{"formula": "MgGa", "sg": "I41/a", "xc": "r²SCAN", "bulk modulus [GPa]": 57}
{"formula": "Rb2SiAs2", "sg": "Ibam", "xc": "r2SCAN+rVV10", "bulk modulus [GPa]": 24}
{"formula": "SrNi2Si", "sg": "Pmmn", "xc": "r2SCAN+rVV10", "bulk modulus [GPa]": 81}
{"formula": "ordered ZnTe0.5Se0.5", "sg": "#156", "xc": "r2SCAN+rVV10", "bulk modulus [GPa]": 58}
{"formula": "Er3Ni6Sn5", "sg": "#71", "xc": "r²SCAN", "bulk modulus [GPa]": 115}
{"formula": "Mg2ScSn", "sg": "#123", "xc": "r2SCAN+rVV10", "bulk modulus [GPa]": 62}
{"formula": "Er5Ni2Sb", "sg": "#140", "case": "spin polarization neglected", "xc": "r²SCAN", "bulk modulus [GPa]": 71}
{"formula": "La3SbSe2", "sg": "#71", "xc": "GGA-PBEsol", "bulk modulus [GPa]": 69}